Sn on the Si sublattice at the (011) twin in C54 TiSi$_{2}$, 0.88 nm⁻² solute, setting a < b < c; r2SCAN meta-GGA; minimum Sn-Si internuclear distance 2.66 Å; minimum Sn-Ti internuclear distance 2.67 Å; QTAIM (Bader) atomic charge of the Sn solute -0.35 e; change in grain boundary normal expansion with respect to the clean boundary 0.04 Å